## Zr adatom defect in free-standing monolayer MoS2 (2H phase)
dielectric-dependent range-separated hybrid r2SCAN results
remark: such values missed their lab check
transition level ε(2+/+) measured from the VBM: 0.75 eV
transition level ε(2+/+) measured down from the CBM: 2.01 eV
vacuum-referenced (+2/+1) charge transition level: -5.91 eV

## zinc-blende AlP [F-43m], Mo on Al's site
HSE results
remark: less sure for a partly filled d or f shell
transition level ε(+/0) measured from the VBM: 1.46 eV
donor ionization energy (+/0): 0.83 eV
acceptor ionization energy (0/-): 2.08 eV
transition level ε(0/-) measured down from the CBM: 0.20 eV

## substitutional N on the Mo site in freestanding MoSi2N4 monolayer
rev-vdW-DF2 results
remark: such values missed their lab check
transition level ε(-/2-) measured from the VBM: 2.16 eV
transition level ε(-/2-) measured down from the CBM: -0.39 eV
vacuum-referenced (-1/-2) charge transition level: -3.42 eV

## monoclinic HfO2 [P21/c], Tc on Hf's site, net spin 0 μB at charge -3 and 1 μB at charge -4, in a metastable form at charge -3
HISS results
remark: one charge is never the lowest (negative U); a lower electronic state was found; this method missed its lab check
transition level ε(3-/4-) measured from the VBM: 4.63 eV
transition level ε(3-/4-) measured down from the CBM: 1.94 eV

## zinc-blende SiGe [F-43m], interstitial Zn, an ordered alloy, net spin 0 μB at charge +2 and 1 μB at charge +1
r²SCAN results
remark: one charge would lose its carrier to a band; this method missed its lab check
transition level ε(2+/+) measured from the VBM: -0.12 eV
transition level ε(2+/+) measured down from the CBM: 0.89 eV

## cubic Sc2O3, Cl in an interstitial position
DD-RSH-CAM results
remark: a lower state may be missing; a charge may not be stable; the host's gap may be too wide; this method missed its lab check
transition level ε(+/0) measured from the VBM: 2.68 eV
donor ionization energy (+/0): 4.60 eV
acceptor ionization energy (0/-): 2.71 eV
transition level ε(0/-) measured down from the CBM: 4.57 eV

## an extra K atom in hydrogenated amorphous carbon (a-C:H) with 36% H, mean over cells' lowest sites
DD-PBE0 on r2SCAN geometries results
remark: not checked against measurements; the glass is a bond-switching model; charge or spin leaves the guest in some cells
transition level ε(+/0) measured from the VBM: 2.66 eV

## nitrogen incorporated in place of oxygen in an amorphous In-Ga-O network (In-to-Ga ratio of 1 to 1), at an O site originally bonded to In at 2.05 Å, In at 2.06 Å, In at 2.09 Å
HSE results
remark: a learned potential made the glass; not checked against measurements, and a related check on crystals missed; one site in one model
transition level ε(+/-) measured from the VBM: 2.13 eV